{"formula": "adsorbate-free TiN(100)", "case": "etch step *NH + HF(g) → F (on 1 Ti) + *NH-H (HF splitting its H-F bond; once the site has reacted with 1 HF), periodic surface cell, 1.16 nm² in area", "xc": "transition-state theory on RPBE//r2SCAN+rVV10", "remark": "not checked against measurements; a barrierless path may exist; a higher saddle may lie on the way", "log10(rate/s⁻¹) per free site, from the gas at 1 Torr and 250 °C": 1.1, "log10(rate/s⁻¹) per free site, from the gas at 1 Torr and 600 °C": 1.7, "log10 of the surface reaction rate constant in s⁻¹ at 25 °C, from the adsorbed state": -0.5, "log10 of the surface reaction rate constant in s⁻¹ at 250 °C, from the adsorbed state": 5.4, "log10 of the surface reaction rate constant in s⁻¹ at 600 °C, from the adsorbed state": 8.5}
{"formula": "(0001) face of beta-Si₃N₄ carrying 6.0 NH₂ and 6.0 NH groups per square nanometer", "case": "etch step (*N)2(*NH)SiF + HF(g) → (*N)2SiF2···*NH2 (HF adding across the Si-N back bond (to *NH); biaxially strained by +4%), simulation box with 1.62 nm² in-plane area", "xc": "transition-state theory on HSE06-D3(BJ)//r2SCAN+rVV10", "remark": "r2SCAN+rVV10 missed its lab check on barriers; a higher saddle may lie on the way", "log10(r/s⁻¹) for barrier crossing per vacant site from the gas at 1 Torr and 250 °C": -4.2, "log10(r/s⁻¹) for barrier crossing per vacant site from the gas at 1 Torr and 600 °C": -1.6, "log10 k (k in s⁻¹, reaction from the adsorbed state, 25 °C)": -9.8, "log10 k (k in s⁻¹, reaction from the adsorbed state, 250 °C)": -0.3, "log10 k (k in s⁻¹, reaction from the adsorbed state, 600 °C)": 4.8}
{"formula": "Si(001)-(2×1) with all other surface sites capped by H", "case": "reaction SiH2Cl2(g) → SiH2Cl* + Cl* (dissociative adsorption; SiH2Cl goes to the C atom and Cl to the Si atom) at the two atoms of one dimer (bare Si and bare C), slab model with a 2.36 nm² lateral cell", "xc": "transition-state theory on RPBE//r2SCAN+rVV10", "remark": "r2SCAN+rVV10 missed its lab check on barriers", "log10(rate/s⁻¹) per free site from the gas at 1 Torr, 400 °C": -1.4, "log10(rate/s⁻¹) per free site from the gas at 1 Torr, 600 °C": -0.7, "log10(rate/s⁻¹) per free site from the gas at 1 Torr, 800 °C": -0.2, "log10(rate/s⁻¹) per free site from the gas at 1 Torr, 1000 °C": 0.2}
{"formula": "H-covered Ge(001)-2×1", "case": "reaction SiH2Cl2(g) + H* → SiH2Cl* + HCl(g) (exchange with a surface group; the two bonds swap partners) at a surface Ge atom, 2.56 nm² cell", "xc": "transition-state theory on ωB97M-V//r2SCAN+rVV10 with a CCSD(T) cluster correction", "remark": "not checked against measurements", "log10(rate/s⁻¹) per free site from the gas at 1 Torr, 300 °C": -12.1, "log10(rate/s⁻¹) per free site from the gas at 1 Torr, 400 °C": -10.0, "log10(rate/s⁻¹) per free site from the gas at 1 Torr, 500 °C": -8.3, "log10 of the surface reaction rate constant in s⁻¹, starting from the adsorbed state, at 300 °C": -3.9, "log10 of the surface reaction rate constant in s⁻¹, starting from the adsorbed state, at 400 °C": -1.4, "log10 of the surface reaction rate constant in s⁻¹, starting from the adsorbed state, at 500 °C": 0.5}
{"formula": "otherwise H-covered Si(001)-2×1", "case": "reaction Si2H6(g) → SiH3* + SiH3* (dissociative adsorption) at the two atoms of one dimer (bare Si and bare Si), 2.36 nm² cell", "xc": "transition-state theory on rev-vdW-DF2//r2SCAN+rVV10", "remark": "r2SCAN+rVV10 missed its lab check on barriers", "log10(rate/s⁻¹) per free site from the gas at 1 Torr, 400 °C": 1.4, "log10(rate/s⁻¹) per free site from the gas at 1 Torr, 600 °C": 1.6, "log10(rate/s⁻¹) per free site from the gas at 1 Torr, 800 °C": 1.8, "log10(rate/s⁻¹) per free site from the gas at 1 Torr, 1000 °C": 2.0, "log10 of the surface reaction rate constant in s⁻¹, starting from the adsorbed state, at 400 °C": 9.4, "log10 of the surface reaction rate constant in s⁻¹, starting from the adsorbed state, at 600 °C": 10.2}
{"formula": "α-cristobalite SiO2(101) with 4.9 single silanols per nm²", "case": "etch step (*O)Si(OH)3 + HF(g) → *OH + SiF(OH)3(g) (HF breaking the last Si-O back bond; once the site has reacted with 2 H2O), 1.63 nm² cell", "xc": "transition-state theory on HSE06-D3(BJ)//r2SCAN+rVV10", "remark": "r2SCAN+rVV10 missed its lab check on barriers", "log10(r/s⁻¹) for barrier crossing per vacant site from the gas at 1 Torr and 250 °C": -6.9, "log10(r/s⁻¹) for barrier crossing per vacant site from the gas at 1 Torr and 600 °C": -3.4, "log10 k (k in s⁻¹, reaction from the adsorbed state, 25 °C)": -14.0, "log10 k (k in s⁻¹, reaction from the adsorbed state, 250 °C)": -2.8, "log10 k (k in s⁻¹, reaction from the adsorbed state, 600 °C)": 3.2}
{"formula": "adsorbate-free MgO(100)", "case": "etch step Cl2(g) → Cl (on 1 Mg) + Cl (on 1 O) (Cl2 breaking its Cl-Cl bond), simulation box with 1.41 nm² in-plane area", "xc": "transition-state theory on rev-vdW-DF2//r2SCAN+rVV10", "remark": "not checked against measurements; a lower path may exist", "log10(r/s⁻¹) for barrier crossing per vacant site from the gas at 1 Torr and 250 °C": 0.0, "log10(r/s⁻¹) for barrier crossing per vacant site from the gas at 1 Torr and 600 °C": 1.1, "log10 k (k in s⁻¹, reaction from the adsorbed state, 25 °C)": -3.0, "log10 k (k in s⁻¹, reaction from the adsorbed state, 250 °C)": 3.7, "log10 k (k in s⁻¹, reaction from the adsorbed state, 600 °C)": 7.2}
{"formula": "Si0.5Ge0.5(100), with OH on each dimer's Si and H on its Ge, on alternate sides of the row", "case": "etch step (*Ge)(*GeH)(*Si)Si(OH) + HBr(g) → (*Ge)(*GeH)SiBr(OH) + *SiH (HBr breaking the Si-Si back bond), at the Si that starts bonded to O at 1.66, Si at 2.36, Ge at 2.40 and Ge at 2.47 Å, whose 2.36 Å bond breaks, 1.22 nm² cell", "xc": "transition-state theory on rev-vdW-DF2//r2SCAN+rVV10", "remark": "r2SCAN+rVV10 missed its lab check on barriers; a lower path may exist; one random arrangement of the alloy; other bonds change too", "log10(r/s⁻¹) for barrier crossing per vacant site from the gas at 1 Torr and 25 °C": -8.3, "log10(r/s⁻¹) for barrier crossing per vacant site from the gas at 1 Torr and 250 °C": -3.7, "log10(r/s⁻¹) for barrier crossing per vacant site from the gas at 1 Torr and 600 °C": -1.1, "log10 k (k in s⁻¹, reaction from the adsorbed state, 25 °C)": -4.9, "log10 k (k in s⁻¹, reaction from the adsorbed state, 250 °C)": 2.8, "log10 k (k in s⁻¹, reaction from the adsorbed state, 600 °C)": 6.9}
{"formula": "clean GaAs(110)", "case": "reaction PH3(g) → PH2* + H* (dissociative adsorption; PH2 goes to the Ga atom and H to the As atom) at two top atoms that surface each other across a trough (bare Ga and bare As), 1.35 nm² cell", "xc": "transition-state theory on ωB97M-V//r2SCAN+rVV10", "remark": "r2SCAN+rVV10 missed its lab check on barriers", "log10(rate/s⁻¹) per free site from the gas at 1 Torr, 400 °C": 1.2, "log10(rate/s⁻¹) per free site from the gas at 1 Torr, 550 °C": 1.4, "log10(rate/s⁻¹) per free site from the gas at 1 Torr, 700 °C": 1.6, "log10 of the surface reaction rate constant in s⁻¹, starting from the adsorbed state, at 400 °C": 6.1, "log10 of the surface reaction rate constant in s⁻¹, starting from the adsorbed state, at 550 °C": 7.2, "log10 of the surface reaction rate constant in s⁻¹, starting from the adsorbed state, at 700 °C": 8.0}
{"formula": "clean Ge₀.₈₇₅Sn₀.₁₂₅(001)-(2×1), coherently strained to the Ge lattice constant (−1.9%)", "case": "reaction GeH4(g) → GeH3* + H* (dissociative adsorption) at the two atoms of one dimer (bare Ge and bare Ge), slab model with a 2.56 nm² lateral cell", "xc": "transition-state theory on RPBE//r2SCAN+rVV10", "remark": "r2SCAN+rVV10 missed its lab check on barriers; one random arrangement of the alloy", "log10(rate/s⁻¹) per free site from the gas at 1 Torr, 300 °C": -4.1, "log10(rate/s⁻¹) per free site from the gas at 1 Torr, 400 °C": -3.0, "log10(rate/s⁻¹) per free site from the gas at 1 Torr, 500 °C": -2.2}
{"formula": "clean GaN(11-20)", "case": "reaction GaCl3(g) → GaCl2* + Cl* (dissociative adsorption; GaCl2 goes to the Ga atom and Cl to the N atom) at two bonded surface atoms (bare Ga and bare N), 1.14 nm² cell", "xc": "transition-state theory on r2SCAN+rVV10", "remark": "this method missed its lab check on barriers; a lower path may exist; its electronic state is in doubt", "log10(rate/s⁻¹) per free site from the gas at 1 Torr, 1100 °C": 0.5, "log10 of the surface reaction rate constant in s⁻¹, starting from the adsorbed state, at 700 °C": -4.0, "log10 of the surface reaction rate constant in s⁻¹, starting from the adsorbed state, at 900 °C": -1.0, "log10 of the surface reaction rate constant in s⁻¹, starting from the adsorbed state, at 1100 °C": 1.1}
{"formula": "Cl-terminated m-HfO₂(1̄11) (9.2 Cl nm⁻²)", "case": "ligand transfer Cl* + Hhfac → hfac* + HCl, which hands hfac to a top Hf atom (originally bonded to 4 O and 3 Cl), periodic surface cell, 1.31 nm² in area", "xc": "transition-state theory on RPBE//r2SCAN+rVV10", "remark": "r2SCAN+rVV10 missed its lab check on barriers; a lower path may exist; includes the strain of a crowded layer; the saddle may be that of another motion", "log10(rate/s⁻¹) per free site, from the gas at 1 Torr and 150 °C": -25.3, "log10(rate/s⁻¹) per free site, from the gas at 1 Torr and 250 °C": -20.5, "log10(rate/s⁻¹) per free site, from the gas at 1 Torr and 350 °C": -17.2}
{"formula": "AlN(0001) with a mixed 3:1 OH:H₂O termination covering all outermost Al atoms", "case": "etch step *Al + *OH + HBr(g) → *Al-Br + H2O(g) (HBr turning OH into H2O), simulation box with 1.00 nm² in-plane area", "xc": "transition-state theory on r2SCAN+rVV10", "remark": "not checked against measurements; a higher saddle may lie on the way; other bonds change too; the polar slab has an unscreened field; the products lie above the transition state; the saddle covers only a later part of the step; the saddle may be that of another motion; the surface is metastable, as it has a lower form", "log10(r/s⁻¹) for barrier crossing per vacant site from the gas at 1 Torr and 600 °C": 3.4, "log₁₀[k(25 °C)/s⁻¹] for crossing the barrier from the path's starting point": 5.7, "log₁₀[k(250 °C)/s⁻¹] for crossing the barrier from the path's starting point": 8.4, "log₁₀[k(600 °C)/s⁻¹] for crossing the barrier from the path's starting point": 9.9}
{"formula": "zinc-blende ZnS(110), with one H2S for each top Zn, a third of them split into SH and H", "case": "reaction S-H* + MoO2Cl2 → S-MoO2Cl* + HCl (first ligand exchange), slab model with a 1.22 nm² lateral cell", "xc": "transition-state theory on rev-vdW-DF2//r2SCAN+rVV10", "remark": "r2SCAN+rVV10 missed its lab check on barriers; the reference surface relaxed to a lower form", "log10(rate/s⁻¹) per free site from the gas at 1 Torr, 100 °C": 0.1, "log10(rate/s⁻¹) per free site from the gas at 1 Torr, 200 °C": 0.2, "log10(rate/s⁻¹) per free site from the gas at 1 Torr, 300 °C": 0.3, "log10(rate/s⁻¹) per free site from the gas at 1 Torr, 400 °C": 0.4, "log10 of the surface reaction rate constant in s⁻¹, starting from the adsorbed state, at 100 °C": 3.8, "log10 of the surface reaction rate constant in s⁻¹, starting from the adsorbed state, at 200 °C": 5.7}
{"formula": "bare silicon (001) wafer surface, 2×1 reconstructed", "case": "reaction PH3(g) → PH2* + H* (dissociative adsorption; PH2 goes to the Si atom and H to the Ga atom) at the two atoms of one dimer (bare Si and bare Ga), slab model with a 2.36 nm² lateral cell", "xc": "transition-state theory on rev-vdW-DF2//r2SCAN+rVV10", "remark": "r2SCAN+rVV10 missed its lab check on barriers", "log10(rate/s⁻¹) per free site from the gas at 1 Torr, 400 °C": 2.2, "log10(rate/s⁻¹) per free site from the gas at 1 Torr, 600 °C": 2.3, "log10(rate/s⁻¹) per free site from the gas at 1 Torr, 800 °C": 2.4, "log10(rate/s⁻¹) per free site from the gas at 1 Torr, 1000 °C": 2.6}